DFT results

Within LAK ΔSCF on r²SCAN geometries, an added C atom (bonded to 1 Si at 1.84 Å and 3 Mo at 2.09 to 2.20 Å; 1.4 Å outside the electrode's outer plane) at C on O's site (1.4 Å outside the electrode's outer plane) in a stack of amorphous SiO₂ film with Mo(110) top and bottom electrodes and 1.8 × 10¹⁴ cm⁻² of extra oxygen (remark: atoms' shifts narrowly missed their lab check; one small model of the interface; the stack has a lower, rebuilt form; the oxide's binding energies are probably too high) is found to have a C 1s BE (vs. EF, calibrated to one measured line) of 282.24 eV.